Calculated properties

* Cl4 Cs1 K1 Pd1 (space group Pmmm), +3% equibiaxial strain in (001), other strain components zero: HSE06 hybrid DFT theoretical VBM–CBM gap 3.29 eV
* MoSi2-type Ti2Pd (space group I4/mmm), under biaxial strain of -1.5% in the (110) plane: HSE06 hybrid DFT theoretical VBM–CBM gap 0.00 eV